DFT (PBEsol) gives the In6GaBi2(100) surface (C2/m, No. 12) (film 9.2 angstroms in thickness) a WF of 4.05 eV.
DFT (PBEsol) gives the AgHg2AlSe4(100) surface (I-42m, No. 121) (film 12.0 angstroms in thickness) an E_vac − E_VBM of 5.97 eV.
r2SCAN meta-GGA predicts that Cu5NiAl6 (P2/m, No. 10) has a V/N of 12.7 Å³ per atom.
r2SCAN meta-GGA predicts that TiW2 (I4/mmm) has a density of states within about 0.2 eV of the Fermi energy of 0.953 states/eV per atom and a ⟨v_F⟩ of 4.366 10⁵ m/s.
DFT (PBEsol) gives Pb substituting for Al in tetragonal Pt3Al (P4/mbm, No. 127) (substituted fraction x = 1/8) a density of states within about 0.4 eV of the Fermi energy of 0.548 states/eV per atom.
v2-sregTM gives the (0001) surface of IrZn2Ge (P63/mmc) (8.2 Å film) a density of states within about 0.2 eV of the Fermi energy of 0.233 states/eV per atom.
DFT (PBEsol) gives NbW3Rh4Ni8 (I4/mmm, No. 139) a formation energy from the elements of -0.13 eV/atom.
SG4 predicts that a neutral N interstitial in Cu5Ge (R32) (24-atom cell, Cu-rich) (remark: doubtful: it includes the strain energy of another functional's geometry) has a ΔE_f of 2.15 eV.
DFT (PBEsol) predicts that a (010) slab of Mg5Rh6Bi (≈13-Å-thick layer, film plane {110} in the underlying cubic frame, outermost Mg exchanged for Cd) (remark: doubtful) has a density of states within about 0.2 eV of the Fermi energy of 0.486 states/eV per atom.
HSE06+D3 predicts that Hf substituting for Sn in 1T-stannic selenide (11.1% Hf doping) has a lattice parameter a of 3.807 angstrom, a c of 6.368 angstrom, an average distance from the impurity site to the 6 nearest atoms of 2.687 angstrom and a volumetric strain based on volume per atom of 0.108 %.
r2SCAN meta-GGA gives the Ba5Ga2Bi5(110) surface (C2/m, No. 12) (film 13.4 angstroms in thickness) a nearest-neighbor distance averaged over all atoms of 3.086 angstrom, a height difference between the highest and lowest nuclei in the film of 12.71 angstrom and a closest atom–atom distance of 2.665 angstrom.
DFT (PBEsol) gives MnNiSe3 (R-3, No. 148) a V/N of 17.2 Å³ per atom.
vdW-DF2 gives the (11-20) surface of BaSrZn2SiSn (P3m1) (4.4 Å film) an EA of 2.12 eV.
HSE06 hybrid DFT gives Sn substituting for P in Tl3PO4 (P63) (1 in 4) (remark: doubtful: it includes the strain energy of another functional's geometry) a substitution energy of 7.02 eV.
r2SCAN meta-GGA predicts that the (010) surface of Ag3GeS4 (Pmn21) (13.6 Å film) has a WF of 6.10 eV.
r2SCAN meta-GGA predicts that a neutral Hf self-interstitial in ordered Sc7Hf0.5Ti0.5 (Amm2, No. 38) (32-atom supercell) has a density of states within about 0.4 eV of the Fermi energy of 1.379 states/eV per atom.
GAM predicts that WRh8 (I4/mmm, No. 139) (remark: doubtful: it includes the strain energy of another functional's geometry) has a formation energy from the elements of -0.10 eV/atom.
r2SCAN meta-GGA gives HfZrAg (P4/nmm, No. 129) a calculated VBM–CBM gap of 0.00 eV.
MS1 predicts that TiPt2SSe5 (P3m1, No. 156) has a density of states within about 0.4 eV of the Fermi energy of 0.163 states/eV per atom.
r²SCAN+D3(BJ) predicts that the ZrPd2O6(11-20) surface (P-31m, No. 162) (film 10.2 angstroms in thickness) has an EA of 6.38 eV.
HSE06 hybrid DFT gives the (110) surface of CsSnS3 (P-1) (7.2 Å film) a calculated VBM–CBM gap of 3.16 eV. In experiments on bulk CsSnS3 (triclinic, P-1), the band gap is 2.44 eV.
r²SCAN-L predicts that the Pt5In(010) surface (C2/m, No. 12) (film 8.5 angstroms in thickness) has a WF of 5.15 eV.
TPSS gives Bi substituting for Sn (7-fold site) in Ru3Sn7 (Im-3m, No. 229) (substituted fraction x = 1/28) (remark: doubtful: it includes the strain energy of another functional's geometry) a substitution energy of 0.35 eV.
r²SCAN+rVV10 gives the (001) surface of CrIr4 (I4/m) (3.8 Å film) (remark: doubtful) a WF of 5.28 eV.